Computed values

AgC$_{8}$V$_{15}$ (space group Cm) was studied in DFT (r2SCAN), where its shear modulus equals 116 GPa and its Young modulus equals 296 GPa. Within r²SCAN+U, Al$_{4}$Ca$_{12}$Fe$_{4}$GeO$_{48}$Si$_{4}$Zr$_{7}$ (space group P1) is found to have a shear modulus of 72 GPa and a Young modulus of 183 GPa. Within DFT (r2SCAN), Ca5Cr3O12 (space group Pnma) is found to have a shear modulus of 34 GPa and a Young modulus of 87 GPa. CuPtZr$_{4}$ (space group I422) was studied in DFT-PBEsol, where its shear modulus equals 32 GPa and its Young modulus equals 89 GPa. Mg$_{3}$S$_{4}$Zn (space group P3m1) was studied in DFT (r2SCAN), where its shear modulus equals 23 GPa and its Young modulus equals 62 GPa. Nb3Rh7 (space group Cmmm) was studied in r²SCAN+rVV10, where its shear modulus equals 129 GPa and its Young modulus equals 335 GPa. Cr$_{8}$O$_{48}$SrTe$_{8}$Y$_{7}$ (space group P$\bar{1}$) was studied in r²SCAN+U, where its shear modulus equals 73 GPa and its Young modulus equals 190 GPa. Rh$_{2}$Sc$_{3}$Y$_{2}$ (space group C2/c) was studied in DFT (r2SCAN), where its shear modulus equals 18 GPa and its Young modulus equals 51 GPa. LiZn3Ga (space group Cmcm) was studied in DFT (r2SCAN), where its shear modulus equals 41 GPa and its Young modulus equals 102 GPa. IrSbTe (space group P2$_{1}$3) was studied in r²SCAN+rVV10, where its shear modulus equals 91 GPa and its Young modulus equals 224 GPa. Within DFT (r2SCAN), Ga$_{2}$S$_{2}$Te (space group I4$_{1}$md) is found to have a shear modulus of 22 GPa and a Young modulus of 54 GPa. Within DFT (r2SCAN), SrLu2Se4 (space group Pnma) is found to have a shear modulus of 33 GPa and a Young modulus of 83 GPa. Within r²SCAN+rVV10, Ag16Zn8Sn7MoTe8S24 (space group Cm) is found to have a shear modulus of 16 GPa and a Young modulus of 44 GPa. Within DFT (r2SCAN), AsFe$_{53}$ (space group R32) is found to have a shear modulus of 51 GPa and a Young modulus of 137 GPa. Ga$_{2}$Mn (space group P4/mmm) was studied in DFT (r2SCAN), where its shear modulus equals 63 GPa and its Young modulus equals 151 GPa. Within DFT (r2SCAN), Sc2PbN (space group P63/mmc) is found to have a shear modulus of 72 GPa and a Young modulus of 178 GPa.